Calculated properties

rhombohedral Be$_3$GdAs$_3$ (R$\bar{3}$, No. 148)
functional: r2SCAN
⟨μ$_{spin}$(Gd)⟩ including induced moments: 7 μB

hexagonal GaCuTi (P6$_3$/mmc, No. 194)
functional: r2SCAN
⟨μ$_{spin}$(Ti)⟩ including induced moments: 0.70 μB

CuSc2B4O10 (P21/c)
functional: r2SCAN+U
⟨μ$_{spin}$(Cu)⟩ including induced moments: 1 μB

tetragonal TcAg$_2$F$_6$ (P4$_2$/mnm, No. 136)
functional: r2SCAN
⟨μ$_{spin}$(Tc)⟩ including induced moments: 3 μB

MnTiVSe2S2 (Cm)
functional: r2SCAN
⟨μ$_{spin}$(Mn)⟩ including induced moments: 4.76 μB
⟨μ$_{spin}$(V)⟩ including induced moments: 2.79 μB

monoclinic TaMnCa$_2$O$_6$ (P2$_1$/m, No. 11)
functional: r2SCAN+U
⟨μ$_{spin}$(Mn)⟩ including induced moments: 4 μB

MnP-type ruthenium monophosphide
functional: r2SCAN
⟨μ$_{spin}$(Ru)⟩ including induced moments: 0.26 μB

tetragonal AcAg$_2$NaF$_8$ (I422, No. 97)
functional: r2SCAN
⟨μ$_{spin}$(Ag)⟩ including induced moments: 1 μB